Calculated properties

At the r2SCAN level, monoclinic KUO2(NO3)3 [C2/c] shows a K/μ of 3.09, a longitudinal elastic wave velocity (v_l) of 2.41 km/s, a transverse speed of sound of 1.15 km/s, an average sound velocity of 1.29 km/s, a characteristic Debye temperature Θ of 158 K and a κ_ph,min of 0.44 W m⁻¹ K⁻¹.

At the r2SCAN level, trigonal Ca2Pd4InSn [P-3m1] (remark: metallic, and in good metals electrons carry most of the heat) shows a K/μ of 2.13, a longitudinal elastic wave velocity (v_l) of 3.89 km/s, a transverse speed of sound of 2.09 km/s, an average sound velocity of 2.33 km/s, a characteristic Debye temperature Θ of 253 K and a κ_ph,min of 0.60 W m⁻¹ K⁻¹.

According to r2SCAN, CdZn4Se5 [P3m1] has a K/μ of 2.44, a longitudinal elastic wave velocity (v_l) of 4.20 km/s, a transverse speed of sound of 2.17 km/s, an average sound velocity of 2.42 km/s, a characteristic Debye temperature Θ of 251 K and a κ_ph,min of 0.57 W m⁻¹ K⁻¹.

At the r2SCAN level, orthorhombic Mn5Sn [Cmmm] (remark: metallic, and in good metals electrons carry most of the heat) shows a K/μ of 1.65, a longitudinal elastic wave velocity (v_l) of 4.54 km/s, a transverse speed of sound of 2.63 km/s, an average sound velocity of 2.92 km/s, a characteristic Debye temperature Θ of 344 K and a κ_ph,min of 0.85 W m⁻¹ K⁻¹.